crystal & symmetry & case & theory & remark & result \\
\hline
reaction Ru(acac)2(CO)2* → Ru(CH3C(O)CHC(CH2)O)(acac)(CO)2* + H* on Ru(0001) precovered with 15.7 Si per nm² & - & 1.59 nm² cell, acac: acetylacetonate & harmonic transition-state theory on optB88-vdW//rev-vdW-DF2 & the same calculation in rev-vdW-DF2 missed its lab check on clean surfaces' barriers; an adsorbed state may be short-lived; the search may have missed a lower arrangement of the layer; the barrier may be too low, as DFT didn't follow the whole path & log10(k$_{rev}$/s⁻¹) at 300 °C, per site at unit coverages -8.8 \\
reaction Ir(acac)2* + O* → Ir(acac)* + CH3C(O)2CHC(CH3)O* on Ir(211) & - & acac: acetylacetonate & harmonic transition-state theory on r2SCAN+rVV10//rev-vdW-DF2 & the same calculation in rev-vdW-DF2 missed its lab check on barriers; the barrier may be far too high, as the path may not begin at the reactant's lowest pose & log10(k$_{f}$/s⁻¹) at 200 °C, per site at unit coverages -12.0; log10(k$_{f}$/s⁻¹) at 300 °C, per site at unit coverages -7.6; log10(k$_{f}$/s⁻¹) at 400 °C, per site at unit coverages -4.6; log10(k$_{rev}$/s⁻¹) at 300 °C, per site at unit coverages 0.6 \\
amorphous-phase InGaZnO$_{4}$ & - & O atom (bonded to 3 In and 2 Ga; 2.80 Å from the defect) at an O vacancy holding one H (charge -1; as H on metal; the missing O was bonded to 2 In, 1 Ga and 1 Zn; nearest metals In at 2.1 Å, Ga at 2.1 Å, Zn at 2.2 Å, In at 2.3 Å and Zn at 3.3 Å) & r²SCAN & such values missed their lab check; a learned potential made the glass; it may ionize in a larger cell; metals trap two of the electrons, and in HSE06 such forms are almost never as stable as charge +1 & ¹⁷O quadrupole coupling constant (C_Q) -2.68 MHz; quadrupolar asymmetry parameter η$_{Q}$ 0.82 \\
aluminum antimonide (AlSb) & - & - & PBEsol (partly with r2SCAN force constants) & - & phonon cutoff frequency 10.1 THz; orientation-averaged slow shear wave velocity 2.41 km s⁻¹; speed of sound of the fast TA branch averaged over all directions 2.78 km s⁻¹; orientation-averaged P-wave velocity V$_{P}$ 4.69 km s⁻¹ \\
silicon (111) surface, fully hydrogen-terminated with one H per top Si atom, after adsorbing 1.7 HCl per nm² & - & removal of one surface atom as SiH2(g), 1.15 nm² surface cell & r2SCAN+rVV10 & not checked against measurements; a rebuilt layer, which a real surface needn't reach; an upper bound & energy cost of removal at the easiest site found, with any ligands abstracted from the surface 4.55 eV \\
CaTiO$_{3}$ with the perovskite structure & - & P21 film in (001) orientation, strained +1% along both in-plane directions, a ≤ b in the pseudocubic basis & DFT-LDA & the same calculation in r2SCAN+rVV10 missed its lab check; functionals disagree on how polar it is; the cell is polar, so this may be a frozen ferroelectric's response; its symmetry isn't settled; r2SCAN+rVV10 missed a lab check of how strain shifts anatase's soft mode & soft-mode wavenumber along a 33 cm-1; soft-mode frequency along the b axis 6 cm-1; frequency of the c-polarised soft phonon 6 cm-1; soft-mode fraction of the ionic dielectric tensor component ε$_{ion}$,aa 0.94; Δε$_{soft}$/ε$_{ion}$ along b 1; soft-mode fraction of the ionic dielectric constant along c 0.58 \\
O diffusion into the Cu(111) surface & - & 2.0 oxygen atoms nm⁻², surface to subsurface (depth ≤ 2.15 Å), most stable site in each region & RPBE + harmonic transition-state theory on rescaled rev-vdW-DF2 geometries and vibrations & - & log₁₀[k(200 °C)/s⁻¹] -2.5; log₁₀[k(300 °C)/s⁻¹] 0.1; log₁₀[k(400 °C)/s⁻¹] 2.0 \\
gas-phase oxidative addition MoCp(CO)(NO) + NH3 → MoH(NH2)Cp(CO)(NO) & - & - & r2SCAN-D4//ωB97X-D3(BJ) (ωB97X-V for some structures) & the same calculation in ωB97M-V missed its lab check on activation energies & enthalpy of the singlet transition state relative to the separated reactants at 298 K -15.7 kJ mol⁻¹ \\
a free-standing (110) film of 2 cation layers cut from polar orthorhombic (Pmn21) HfO2 & - & indexed on a 3.4 × 5.1 × 3.8 Å cell, bare & HSE06 on r2SCAN+rVV10 geometries & this method missed its lab check; the k-mesh can miss a band edge & ionisation energy from the bulk band edge (mean of both faces) 7.92 eV \\
amorphous SiO$_{2}$ film surface with an areal OH density of 4.1/nm² & - & reaction O-H* + Ru(dmpd)2 → O-Ru(dmpd)* + Hdmpd (Ru(dmpd)2 = bis(2,4-dimethylpentadienyl)ruthenium) at a full inhibitor layer of (dimethylamino)trimethylsilane (bound by SiMe3(NMe2) + H* → SiC3H9* + C2H7N; 2.8 per nm²), 1.45 nm² surface unit cell, gas-phase pressure of 10 Pa & transition-state theory on HSE06-D3(BJ)//r2SCAN+rVV10 & not checked against measurements; from a constrained structure, not a true saddle; one patch of a glass that a learned potential made; the final products' energy is unknown; the slab has a lower form; with estimated vibrations & log10 of the net rate per site in s⁻¹ at 150 °C, ignoring competing reactions -36.2; log10 of the net rate per site in s⁻¹ at 250 °C, ignoring competing reactions -29.6; log10 of the net rate per site in s⁻¹ at 350 °C, ignoring competing reactions -25.1 \\
In-Ga-Zn oxide (amorphous, 2:2:1 metal atomic ratio) & - & O atom (of a hydroxyl; neighbours Ga at 2.01 Å (which has 5 O), In at 2.21 Å (7 O), In at 2.46 Å (6 O); H at 0.971 Å; 0.97 Å from the defect) at interstitial H (charge -1; as a hydroxyl; nearest metals Ga at 2.7 Å, Zn at 2.7 Å, In at 2.9 Å, In at 2.9 Å and In at 3.1 Å) & r2SCAN ΔSCF & a learned potential made the glass; metals trap two of the electrons, and in HSE06 such forms are almost never as stable as charge +1; without the cell's charged background, about 0.2 eV higher per unit of positive charge & O 1s core-level binding energy shift relative to the O average in the defect-free film 0.87 eV \\
4H-SiC & P63mc & F on C's site next to P on Si's site, 4H polytype, charge +1, spin 1/2, on the hexagonal site of Si and the quasi-cubic site of C, about C1 symmetry, nucleus: Si with 4 C at 1.88 to 1.91 Å, 3.09 Å from the atom with the most spin & r2SCAN on HSE06 geometries & the isotropic part lacks core polarization & ²⁹Si isotropic hf coupling (A$_{xx}$ + A$_{yy}$ + A$_{zz}$)/3 -21.9 MHz; anisotropic ²⁹Si hyperfine constant b (A∥ = a + 2b) -2.24 MHz \\
O vacancy occupied by a single H atom in amorphous In-Ga-Zn-O (In:Ga:Zn = 5:1:3) & - & - & HSE06 (relaxed in HSE06) & a learned potential made the glass; not checked against measurements & standard deviation over vacancy sites of the energy change per H on trapping H from H$_{2}$ gas, charge 0 for the empty and +1 for the filled vacancy, Fermi level at the conduction band minimum (CBM) 0.32 eV; standard deviation over vacancy sites of the energy change per H on trapping H from H$_{2}$ gas, charge +2 for the empty and +1 for the filled vacancy, Fermi level at the conduction band minimum (CBM) 0.28 eV \\
metal–ferroelectric–metal stack (P4mm PbTiO$_{3}$ (001) film, RhAl (001) electrodes with Rh termination, short-circuited) & - & 16 cation planes thick, ending in TiO2 below and PbO above, CsCl-type RhAl strained to fit the film, abrupt single-domain model, polarized away from the top interface, planes counted from the interface that the polarization points away from & r2SCAN+rVV10 & not checked against measurements; the electrode is strained by up to 7.8% & DOS at the Fermi level in cation layer 13 0.0041 per eV per cation; DOS at the Fermi level in cation layer 14 0.37 per eV per cation; DOS at the Fermi level in cation layer 15 0.041 per eV per cation; DOS at the Fermi level in cation layer 16 0.40 per eV per cation \\
unsupported 6-cation-layer (010) slab cleaved from ferroelectric o-Hf$_{0.5}$Zr$_{0.5}$O$_{2}$ (Pca21) & - & polar along c, Hf and Zr ordered in alternate layers, after adsorption of 1 H$_{2}$O on each face of the 27 Å² cell & LDA on r2SCAN+rVV10 geometries & the same calculation in r2SCAN+rVV10 missed its lab check & surface energy γ (mean of both faces, relative to the crystal and free H2O at 0 K) 0.68 J/m2; total-energy change on adsorption per H$_{2}$O added to the pristine slab (negative if stabilizing) -2.227 eV \\
Mo(N(CH3)2)4 adsorbed on Si-terminated tetragonal MoSi2(112) precovered with 15.7 Si per nm² & - & surface cell area 1.65 nm² & rev-vdW-DF2 & the surface itself rearranges; the layer rearranges into a lower form than its reference; an adsorbed state may be short-lived; the search may have missed a lower arrangement of the layer; the layer is metastable & shortest Mo–Si bond length between adsorbate and surface 2.66 Å; shortest N–Si bond length between adsorbate and surface 1.83 Å; d$_{max}$(Mo-N) within the adsorbate 2.34 Å; d$_{max}$(C-N) within the adsorbate 1.48 Å \\